Calculated properties

ordered AlP0.5Sb0.5 (R3m, rhombohedral), +1% biaxial strain parallel to (0001) by DFT-LDA -> ΔE vs. the undeformed cell 2.218 meV/atom, direction-averaged in-plane stress σip (positive for tension) 1.448 GPa
HfTi3AlN3 (P-3m1), +1% uniaxial strain along [0001] by DFT-LDA -> ΔE vs. the undeformed cell 1.060 meV/atom, uniaxial stress (tension positive) 3.304 GPa
MoTe2, sheet, +6% biaxial strain in its plane by Stillinger-Weber (force field) -> ΔE vs. the undeformed cell 77.50 meV/atom, average in-plane stress σ2D (+ tensile, − compressive) 4.934 N/m
V3Pb intermetallic (P6_3/mmc, hexagonal), +1% biaxial strain parallel to (0001) by PET-OMat-S (machine-learned potential) -> ΔE vs. the undeformed cell 1.843 meV/atom, direction-averaged in-plane stress σip (positive for tension) 1.788 GPa
TaNbC (P-3m1), -1.5% biaxial strain in the (11-20) plane by optB86b-vdW (remark: doubtful) -> ΔE vs. the undeformed cell 9.440 meV/atom
Sn2OF2 (C2/m, monoclinic), -0.75% [001] uniaxial strain by rev-vdW-DF2 -> ΔE vs. the undeformed cell 0.160 meV/atom, uniaxial stress (tension positive) -0.244 GPa
rhombohedral Sb (R-3m, rhombohedral), -1.5% biaxial strain parallel to (10-10) by DFT (PBEsol) -> ΔE vs. the undeformed cell 2.738 meV/atom, direction-averaged in-plane stress σip (positive for tension) -1.052 GPa
indium gallium aluminum antimonide (InGa2Al2Sb5) (R3m, rhombohedral), -2% biaxial strain parallel to (0001) by DFT (PBE) -> ΔE vs. the undeformed cell 8.242 meV/atom, direction-averaged in-plane stress σip (positive for tension) -2.141 GPa
wurtzite InN, -0.5% [0001] uniaxial strain by GFN1-xTB (tight binding) -> ΔE vs. the undeformed cell 0.136 meV/atom, uniaxial stress (tension positive) -0.510 GPa
Ge2SiN4 (P2_1/m, monoclinic), -1% [100] uniaxial strain by DFT (PBEsol) -> ΔE vs. the undeformed cell 0.918 meV/atom, uniaxial stress (tension positive) -2.187 GPa
indium gallium antimonide (In5GaSb6) (Pm, monoclinic), +2.4% [010] uniaxial strain by DFT (PBEsol) (remark: doubtful) -> ΔE vs. the undeformed cell 3.219 meV/atom
SnSi2CGe2 (Imm2, orthorhombic), +1.6% [010] uniaxial strain by PET-OMAD-S (machine-learned potential) -> ΔE vs. the undeformed cell 2.139 meV/atom, uniaxial stress (tension positive) 2.281 GPa